Calculated properties

Calculations on TaS2 (R-3m) with rMGGAC yield a DOS within ~0.2 eV of EF of 0.496 states/eV per atom.
With vdW-DF-cx, we obtain for YFe3Ni2 (P6/mmm) a DOS within ~0.2 eV of EF of 1.093 states/eV per atom, a spin polarization P close to the Fermi level of -42.08 % and a maximum atom-resolved spin moment of 2.162 μ_B.
With PBEsol, we obtain for rhombohedral AgCu (#166) (+1.5% uniaxial strain along [0001], other dimensions held) a DOS within ~0.2 eV of EF of 0.287 states/eV per atom, a mean Fermi velocity ⟨vF⟩ of 12.15 10⁵ m/s, an E(ε) − E(0) of 2.281 meV per atom and a tension-positive uniaxial stress of 3.349 GPa.
With WC, we obtain for In3AlNSb3 (P3m1) a DOS within ~0.2 eV of EF of 0.196 states/eV per atom.